Formula, Space group, System, Method, Remark, Oxygen-17 quadrupole coupling constant (QCC) [MHz]
HfSiO4, I41/amd, "Ti on Hf's site next to a vacancy of O, charge -1, spin 1/2, about Cs symmetry, nucleus: O with 1 Si at 1.61 Å, 1 Ti at 2.13 Å and 1 Hf at 2.20 Å, 2.13 Å from the atom with the most spin, mean of 2 alike", PBEsol on HSE06 geometries, "the sign means little, as η is near 1", 2.78